DFT results

Within HSE06, the F_i-Cl_C associate in 4H-silicon carbide in P63mc, No. 186 (4H polytype, charge +1, spin 1/2, on the hexagonal site of C, about C1 symmetry, nucleus: Cl with 4 Si at 2.06 to 2.55 Å and 1 F at 2.18 Å, part of the defect, 2.55 Å from the atom with the most spin) (remark: the isotropic part lacks core polarization; in a test radical the isotropic part was over 25% off the all-electron value) is found to have a ³⁵Cl HFC tensor principal component (smallest in magnitude) of 67.0 MHz, a ³⁵Cl A-tensor eigenvalue with the middle absolute value of 67.9 MHz and a ³⁵Cl HFC tensor principal component (largest in magnitude) of 74.9 MHz.